DFT results

r2SCAN gives Li substituting for In in tetragonal ordered In0.5Al0.5P (P-4m2, no. 115) (remark: this charge state isn't settled) a closest lithium–phosphorus distance, charge state +4 of 2.53 Å, a Li off-site displacement, q = +4 of 2.48 Å, a closest lithium–phosphorus distance, charge state -1 of 2.40 Å, a Li off-site displacement, q = -1 of 0.12 Å, a closest lithium–phosphorus distance, charge state -2 of 2.42 Å and a Li off-site displacement, q = -2 of 0.02 Å.
DD-RSH-CAM gives Li substituting for Al in cubic ordered In0.25Al0.75P (P-43m, no. 215) (an ordered alloy) a closest lithium–phosphorus distance, charge state -1 of 2.38 Å, a Li off-site displacement, q = -1 of 0.08 Å, a closest lithium–phosphorus distance, charge state -2 of 2.41 Å and a Li off-site displacement, q = -2 of 0.01 Å.